First-principles data

crystal; system; theory; minimum intra-cluster Ag-Ag bond length [Å]; nearest-neighbor distance to a surface O atom [Å]; qB(cluster) [e]; Σm_Hirshfeld over the cluster atoms (spin only) [μ_B]; E_adh (vs. isolated cluster at its as-adsorbed geometry, positive if bound) [eV]
Ag_4 on W(110)-(2×1)-O (0.5 ML, threefold hollow sites); lowest flat-lying form; r2SCAN+rVV10; 2.56; 2.32; 0.30; 0.0; 5.15